Computed values

| compound | symmetry | theory | result |
|---|---|---|---|
| Ca2Pd5Bi | I4mm | r²SCAN | elastic tensor component C$_{11}$ 101 GPa; elastic tensor component C$_{12}$ 75.5 GPa; elastic tensor component C$_{13}$ 71.2 GPa; elastic tensor component C$_{33}$ 86.6 GPa; elastic tensor component C$_{44}$ 29.0 GPa; elastic tensor component C$_{66}$ 14.7 GPa |
| BaPtInSn2 | Imm2 | r²SCAN | K$_0$ 65 GPa |
| La2ZnIn3 | Fmmm | r²SCAN | formation energy -0.61 eV atom⁻¹ |
| RbK2PuF6 | P21/c | r²SCAN | absolute value of the spin moment μ$_S$ at the Pu site (SOC included) 4.21 μB; net spin magnetisation including spin-orbit coupling 4.86 μB per formula unit |